Simulation summary

Calculations on a Ni-for-Si substitution (NiSi) in zinc-blende SiC (3C polytype, charge -1, spin 3/2, about Td symmetry, nucleus: Ni with 4 C at 1.98 Å, part of the defect and with the most spin) with HSE06 (remark: transition-metal guests' couplings missed their lab check; much of the isotropic part may be the PAW potential's error; the orbital term is left out, and may be large) yield an isotropic ⁶¹Ni hyperfine coupling a of 39.5 MHz.
With PBEsol on HSE06 geometries, we obtain for Zn on a lattice site next to a Ni interstitial defect (Zn_Si–Ni_i) in diamond cubic Si (Fd-3m, #227) (charge 0, spin 1, about C3v symmetry, nucleus: Ni with 1 Zn at 2.30 Å and 6 Si at 2.48 to 2.59 Å, part of the defect and with the most spin) (remark: transition-metal guests' couplings missed their lab check; the ground state is unsure; much of the isotropic part may be the PAW potential's error; the orbital term is left out, and may be large) an isotropic ⁶¹Ni hyperfine coupling a of 19.2 MHz.